DFT results

r2SCAN run on Σ37 (743)[-111] symmetric tilt grain boundary in diamond-cubic Si (remark: from thin grains and few k-points, so it can be tenths of an eV off; may depend on the cell's size) finished: highest occupied level relative to the bulk valence band maximum = -0.11 eV, lowest unoccupied level relative to the bulk CBM = 0.10 eV